gaseous Pt(CO)3(PMe3)⁺, doublet, cation of: tricarbonyl(trimethylphosphine)platinum; ωB97X-D3(BJ); highest Hirshfeld spin population on one carbonyl ligand 0.17; trimethylphosphine ligand spin population (Hirshfeld analysis) 0.14
gaseous Cr(CO)4(OH2)⁻, doublet, anion of: aquatetracarbonylchromium; ωB97X-D3(BJ); highest Hirshfeld spin population on one carbonyl ligand 0.23; sum of Hirshfeld atomic spin populations over the OH2 ligand 0.03